Calculated properties

Task: estimate the PBEsol result for a Mn substitutional on Cd (MnCd) in chalcopyrite cadmium silicon diarsenide (1/8 substitution).
Answer: net spin magnetisation per cell 5 μ_B and largest atomic spin magnetic moment 4.067 μ_B

Task: estimate the WC result for a Mn substitutional on Cr (MnCr) (site 2 of 2) in monoclinic calcium chromium selenide (CaCr2Se4) (P2/m) (1/8 substitution).
Answer: net spin magnetisation per cell 25 μ_B and largest atomic spin magnetic moment 3.864 μ_B

Q: What does DD-PBE0 give for a neutral As-site vacancy (VAs) (site 2 of 3) in orthorhombic Al6As5Sb (C222) (calculated in a cell of 24 atoms) (remark: doubtful)?
A: The net spin magnetisation per cell is 0.500 μ_B and the largest atomic spin magnetic moment is 0.055 μ_B.

Task: estimate the r2SCAN+D3(BJ)-ATM result for a neutral Br-site vacancy (VBr) (15-fold site) in hexagonal Sr7H12Br2 (P-6) (calculated in a cell of 63 atoms).
Answer: net spin magnetisation per cell 1 μ_B and largest atomic spin magnetic moment 0.014 μ_B

Q: What does SCAN+rVV10 give for a neutral H-site vacancy (VH) (1-fold site) in monoclinic KH3Cu2P2O8F2 (C2/m) (calculated in a cell of 36 atoms) (remark: doubtful: the moment doesn't fit the electron count, so bands are partly filled on this k-mesh)?
A: The net spin magnetisation per cell is 3.5 μ_B and the largest atomic spin magnetic moment is 0.789 μ_B.

Task: estimate the vdW-DF2 result for an As substitutional on O (AsO) in delafossite silver aluminium oxide (R-3m) (1/14 substitution).
Answer: net spin magnetisation per cell 0.999 μ_B and largest atomic spin magnetic moment 0.331 μ_B

Task: estimate the optB88-vdW result for a Te substitutional on Br (TeBr) in tetragonal Cs2GeCl5Br (I4mm) (1/4 substitution).
Answer: net spin magnetisation per cell 1 μ_B and largest atomic spin magnetic moment 0.806 μ_B

Q: What does PBEsol give for a neutral Sc vacancy (6-fold site) in CaMgSc4O8 (R3m) (28-atom cell)?
A: The net spin magnetisation per cell is 3 μ_B and the largest atomic spin magnetic moment is 0.588 μ_B.